Computed values

compound & case & method & remark & detachment energy of fluorine as a free atom, with the charge state staying at +2 [eV] & detachment energy of fluorine as a free atom, with the charge state staying at +1 [eV] & detachment energy of fluorine as a free atom, with the charge state staying at 0 [eV] & energy gain upon attaching an isolated fluorine atom with the electron chemical potential at the VBM of GaN [eV] & F binding energy Eb (free-atom reference, positive if bound, EF at GaN midgap) [eV] & fluorine binding energy referenced to the isolated atom in the n-type limit (Fermi energy at the CBM of GaN, positive if favorable) [eV] \\
\hline
F-decorated V_N near the interface between Si3N4 and the polar GaN surfaces & 6.0 Å from the Si3N4/N-face GaN(000-1) interface (interface 2), on the GaN side & HSE & one site in one model; not checked against measurements & 6.19 & 3.61 & 4.37 & 5.84 & 4.88 & 4.35 \\